Simulation summary

NaLiTa₂O₆ (R3), Ti_Ta (site 2 of 2), 1 in 8 by DFT (PBEsol) → a-axis lattice constant 5.332 Å, c 13.72 Å, doped-site bond distance d_avg, averaged over the 6 nearest neighbours 1.963 Å, per-atom volume change ΔV/V0 -0.500 %
V2MnFe (P4/mmm), neutral V vacancy, 32-atom cell by DFT (PBE) (remark: doubtful) → net spin magnetization integrated over the cell 0.748 μ_B
InSbTe₃ (R3m), neutral Te_In, 35-atom cell, from the pure elements by optB88-vdW (remark: doubtful: it includes the strain energy of another functional's geometry) → energy of formation 1.09 eV
Ba₄Se₃S₅ (P1) by r2SCAN meta-GGA → highest zone-center phonon frequency of the computed cell 464.0 cm-1, ΔH_mix relative to BaSe₂ (C2/c) and BaS₂ (C2/c) 14.50 meV per atom
TiGeSi(1 1 0) surface (F222), 4.3 Å film by DFT (PBE) → E_surf 1.64 J m-2
tetragonal lead titanium oxide, neutral V_Pb, 30-atom cell by HSE06 hybrid DFT → theoretical widest DOS gap near the Fermi level EF 1.440 eV, theoretical energy separation between the highest filled and lowest empty states 1.376 eV
GeSb₂Se₄(112̄0) surface (R3̄m), 7.6 Å film by DFT (PBEsol) → IP 4.80 eV
CoNiCu(0 1 0) surface (Imm2), 7.2 Å film by DFT (PBE) → E_surf 2.05 J m-2